Simulation summary

compound; space group; system; theory; remark; result
gaseous TeOBr2⁺; -; doublet, cation of: dibromooxotellurium; ωB97X-D3(BJ); -; zero-point energy 0.101 eV
reaction Ru(tmm)(CO)3(g) + 11 O3(g) → Ru(s) + 7 CO2(g) + 3 H2(g) + 11 O2(g); -; tmm: trimethylenemethane; r2SCAN+rVV10//rev-vdW-DF2; this method missed its lab check, putting depositions too far uphill; "electronic reaction energy -42.45 eV; reaction free energy with each gas at 1 bar (200 °C) -48.37 eV; reaction free energy with each gas at 1 bar (300 °C) -49.55 eV; reaction free energy with each gas at 1 bar (400 °C) -50.70 eV"
the aqueous cleavage of the Si-Cl bond of SiCl(OH)2-Cl by OH⁻; -; 3 further explicit waters, etchant at 1 mol/L, direct path with no adduct; ωB97M-V/SMD//B3LYP-D4; "this method missed its lab check; the change with temperature is unreliable"; "Gibbs energy barrier at 80 °C (largest rise from the reactants or any minimum reached first) 47.2 kJ/mol; log10 of the Eyring rate per bond in s⁻¹ (80 °C, 1 mol/L of etchant) 5.9"
an isolated pair of neutral Se and Te atoms; -; lowest electronic state found, head-on collision, by centre-of-mass energy; scalar-relativistic PBE0; not checked against measurements; "distance of closest approach (at 1 eV) 1.881 Å; distance of closest approach (at 3 eV) 1.815 Å; distance of closest approach (at 10 eV) 1.666 Å; distance of closest approach (at 30 eV) 1.457 Å; distance of closest approach (at 100 eV) 1.172 Å; distance of closest approach (at 300 eV) 0.918 Å"
gaseous WCl5(OiPr); -; name: pentachloro(isopropoxo)tungsten; B2GP-PLYP-D3(BJ)//ωB97X-D3(BJ); not checked against measurements; "vertical ionization energy 10.41 eV; vertical electron affinity 3.23 eV; adiabatic electron affinity 3.50 eV; anion vertical detachment energy 3.61 eV"
the reaction MoCl5* → MoCl4* + Cl* on Mo(110) precovered with 3.6 C2H5 per nm²; -; 1.12 nm² cell; harmonic transition-state theory on rev-vdW-DF2; "this method missed its lab check on clean surfaces' barriers; only an estimate, as no saddle converged; may be too fast, as any rise to the separated fragments isn't counted; further bonds break past the saddle"; log10 of the reaction probability per collision from the gas (300 °C, if the layer doesn't block it) 0.0
aqueous cleavage of the Si-P bond of SiH2(OH)-PH2 (a cluster model of phosphorus-doped silicon) by F⁻; -; 3 extra explicit H2O, [etchant] = 1 M, associative pathway; DLPNO-CCSD(T)/CBS//B3LYP-D4 plus ωB97M-V/SMD solvation; "this method missed its lab check; the change with temperature is unreliable"; log10 of the Eyring rate per bond in s⁻¹ (80 °C, 1 mol/L of etchant) 4.7
reaction hfac* + O* → CF3C(O)CC(CF3)O* + OH* on Ir(211); -; hfac: hexafluoroacetylacetonate; harmonic transition-state theory on rev-vdW-DF2; "this method missed its lab check on barriers; a much lower path may exist"; "log10 of the forward rate constant in s⁻¹ (200 °C, per site at unit coverages) -3.7; log10 of the forward rate constant in s⁻¹ (300 °C, per site at unit coverages) -0.7; log10 of the forward rate constant in s⁻¹ (400 °C, per site at unit coverages) 1.4; log10 of the backward rate constant in s⁻¹ (300 °C, per site at unit coverages) -0.6"
the reaction N2* → 2 N* on Al-terminated RuAl(100); -; -; rev-vdW-DF2; not checked against measurements; reaction energy (each species adsorbed separately) -0.50 eV
Lu-substituted wurtzite AlN (33.3% cation-site substitution); -; (0001)-oriented film at -2% biaxial strain, single Al32Lu16N48 special quasirandom structure; DFT-PBEsol; the same calculation in r2SCAN+rVV10 missed its lab check; electromechanical coupling kt² 9.3 %
the aqueous equilibrium [In(H2O)6]³⁺ + C2H6O7P2²⁻ ⇌ [In(C2H6O7P2)(H2O)4]⁺ + 2 H2O; -; ligand, in any protonation state: 1-hydroxyethane-1,1-diphosphonate; ωB97M-V/SMD//B3LYP-D4 with no outer waters; "this method missed its lab check; the method's mean absolute error on like measurements is 8.1 log units"; "log10 of the binding constant at 25 °C 21.4; standard Gibbs energy of reaction at 25 °C -122.0 kJ/mol"
α-quartz SiO2(10-10) with 7.6 vicinal silanols per nm²; -; etch step (*O)3Si(OH) + HF(g) → (*O)3SiF + H2O(g) (HF replacing OH), computational cell spanning 1.31 nm² in the surface plane; HSE06-D3(BJ)//r2SCAN+rVV10; r2SCAN+rVV10 missed its lab check on barriers; "activation barrier (from the adsorbed state) 1.34 eV; transition-state energy (relative to the separated reactants) 0.69 eV; reverse barrier (from the adsorbed products) 1.40 eV"
gaseous Sn(NH2)⁺; -; singlet, cation of: amidotin; ωB97X-D3(BJ); -; "Hirshfeld charge on the Sn atom 0.99 e; Hirshfeld charge on the amido ligand 0.01 e"
gaseous ZnEt2(SMe2)⁺; -; doublet, cation of: (dimethyl sulfide)diethylzinc; ωB97X-D3(BJ); -; zero-point energy 5.602 eV
Lu-substituted wurtzite AlN (16.7% cation-site substitution); -; (0001) film, εxx = εyy = 0%, single SQS cell (Al40Lu8N48), lowest unconstrained switching pathway found, 48 f.u. switched; DFT-PBEsol; not checked against measurements; switching barrier 75.2 meV per formula unit
the reaction cyclo[CH2CH2CH2CHCHCH]* → chd* + H* on Al-terminated γ-TiAl(110); -; chd: 1,3-cyclohexadiene; harmonic transition-state theory on r2SCAN+rVV10//rev-vdW-DF2; "the same calculation in rev-vdW-DF2 missed its lab check on barriers; the slab's lower magnetic state isn't used"; "log10 of the forward rate constant in s⁻¹ (200 °C) 3.7; log10 of the forward rate constant in s⁻¹ (300 °C) 5.4; log10 of the forward rate constant in s⁻¹ (400 °C) 6.6; log10 of the backward rate constant in s⁻¹ (300 °C, per site at unit coverages) 5.4"
amorphous Si3N4 surface with 4.3 NH2 and 4.3 NH groups per nm²; -; "surface N atom (bonded to 2 H and Si, and to Ga of the adsorbate; 0.9 Å below the adsorbate-free surface's top heavy atom) beside intact adsorbed GaMe3, areal coverage of 0.86 per square nanometer"; r2SCAN ΔSCF on r2SCAN+rVV10 geometries; "its lab check passed, but had no case like this; one small patch, and a learned potential made the glass; the surface is metastable, as it has a lower form"; "core-level N 1s binding energy (from the vacuum level of the adsorbate-free surface, calibrated to one measured line) 403.03 eV; core-level N 1s binding-energy shift (relative to the substrate's own line) 2.01 eV; initial-state part of the N 1s shift (relative to the substrate's own line) 1.45 eV; final-state (screening) part of the N 1s shift (relative to the substrate's own line) 0.56 eV"
amorphous multicomponent oxide with In, Ga and Zn cations in a mole ratio of 1:2:1; -; "O atom (bonded to 2 In and 2 Ga; 2.18 Å from the defect) at an O vacancy (charge +2; the missing O was bonded to 1 In and 2 Ga; nearest metals Ga at 2.1 Å, In at 2.4 Å, Ga at 2.5 Å, Ga at 3.2 Å and Ga at 3.4 Å)"; LAK on r2SCAN geometries; "such values missed their lab check; a learned potential made the glass"; quadrupole coupling C_Q of ¹⁷O 2.89 MHz
silver (Ag); Fm-3m; isolated [100] wire in vacuum, 0.46 nm in diameter,, 4 atoms/cell, 300 K, I ∥ wire axis; DFT (r2SCAN); not checked against measurements; "ballistic conductance 3.00 G₀; ballistic conductance per cross-sectional area 1.38 ×10¹⁵ S/m²; ratio to the bulk's ballistic conductance per area 1.61; ratio to the bulk's conductivity (at the same constant relaxation time) 1.07"
surface reaction SiHCl2* → SiCl2* + H* on the Si-terminated PtSi(011) surface (axes b < a < c); -; -; rev-vdW-DF2; -; "Si-H distance in the transition state (breaking bond) 2.00 Å; magnitude of the transition state's imaginary frequency (rigid slab) 161 cm-1; net Bader charge on the adsorbate in the transition state -0.22 e; zero-point correction to the forward barrier -0.07 eV"
an isolated pair of neutral Zn and Ta atoms; -; lowest electronic state found, relative to the separate atoms; scalar-relativistic r2SCAN; not checked against measurements; "interaction energy (0.8 Å apart) 428.9 eV; interaction energy (0.9 Å apart) 255.8 eV"
reaction Co(iPr-amd)* → Co* + iPr-amd* on Co/Si-terminated CoSi2(110); -; iPr-amd: N,N'-diisopropylacetamidinate; harmonic transition-state theory on RPBE//rev-vdW-DF2; -; "log10 of the forward rate constant in s⁻¹ (200 °C) 6.6; log10 of the forward rate constant in s⁻¹ (300 °C) 7.5; log10 of the forward rate constant in s⁻¹ (400 °C) 8.2; log10 of the backward rate constant in s⁻¹ (300 °C, per site at unit coverages) 4.1"
cleavage of the Si–O bond by aqueous H2PO4⁻ in the Si(OH)2F-OSi(OH)3 cluster model of SiO2; -; 3 extra explicit H2O, [etchant] = 1 M, associative pathway; ωB97M-V/SMD//B3LYP-D4; this method missed its lab check; "gas-phase electronic part of the Gibbs energy barrier at 25 °C 146.7 kJ/mol; continuum solvation part of the Gibbs energy barrier at 25 °C -92.0 kJ/mol; zero-point part of the Gibbs energy barrier at 25 °C -6.3 kJ/mol; thermal enthalpy part of the Gibbs energy barrier at 25 °C -1.4 kJ/mol; entropic (-TΔS) part of the Gibbs energy barrier at 25 °C 3.3 kJ/mol"
amorphous InGaZnO4 with a low mass density of 4.75 g cm⁻³; -; "In atom (bonded to 4 O; 3.60 Å from the defect) at an O vacancy (charge 0; the missing O was bonded to 1 In, 1 Ga and 2 Zn; nearest metals Zn at 2.1 Å, Ga at 2.2 Å, In at 2.3 Å, Zn at 2.4 Å and Zn at 3.0 Å)"; DFT (r2SCAN); "not checked against measurements; a learned potential made the glass; with the core hole its sign may differ"; "initial-state In 1s binding-energy shift (relative to its element's mean in the defect-free film) 0.29 eV; initial-state In 1s binding-energy shift (relative to the same atom without the defect) -0.19 eV"